DFT results

| compound | case | theory | remark | free-surface segregation energy from an interstitial site in bulk W (negative if bound) (solute at its most stable site on either fracture surface) [eV] |
|---|---|---|---|---|
| C segregant at the Σ3 (111)[1-10] STGB in bcc W | one solute per 0.70 nm² of boundary area | r²SCAN | not checked against measurements | -2.09 |